First-principles data

Ge (germanium), C substitutional neighboring a N substitutional, at the measured lattice, charge -2, spin 1/2, about C1 symmetry, nucleus: Ge with 4 Ge at 2.45 to 2.48 Å, 4.32 Å from the atom with the most spin; DD-PBE0 on HSE06 geometries (remark: probably depends on the cell's size; the isotropic part lacks core polarization); isotropic ⁷³Ge hyperfine coupling a -6.20 MHz; axial ⁷³Ge hyperfine coupling b (A∥ = a + 2b) -1.97 MHz